DFT results

Task: estimate the DFT-r2SCAN result for an O atom (bonded to 1 In and 2 Ga; 3.50 Å from the defect) at an O vacancy holding two H (charge 0; as two H on metals; the missing O was bonded to 1 In, 1 Ga and 2 Zn; nearest metals Ga at 1.9 Å, Zn at 2.2 Å, In at 2.4 Å, Zn at 2.5 Å and Ga at 3.5 Å) in a-InGaZnO$_{4}$ model prepared by cooling at 3 K/ps (remark: not checked against measurements; a learned potential made the glass; with the core hole its sign may differ).
Answer: initial-state O 1s core-level binding energy shift relative to the O average in the defect-free film 0.14 eV and initial-state O 1s core-level binding energy shift relative to the same atom in the defect-free structure 0.08 eV